Computed values

Compound & Space group & measured & Functional & Shear modulus [GPa] & Young's modulus [GPa] \\
\hline
α-silver metavanadate & - & - & r2SCAN+U & 10 & 27 \\
wurtzite beryllia & - & shear modulus = 145 GPa (ceramic, Thermalox grade, sample density 2.84 g/cm3), Young's modulus = 352 GPa (ceramic, 99.5% BeO) & r2SCAN & 167 & 402 \\
Ge1 Mn1 Pd1 & Ima2 & - & r2SCAN & 35 & 96 \\
ScRhMo2O8 & Immm & - & r2SCAN+U & 96 & 253 \\